DFT results

With GGA-PBE, we obtain for ordered Hf0.25Zr0.75O2 [P-4m2] ((001)-plane biaxial strain: +1.5%) (remark: doubtful) a hole effective mass m_h* harmonically averaged over directions of 1.443 mₑ.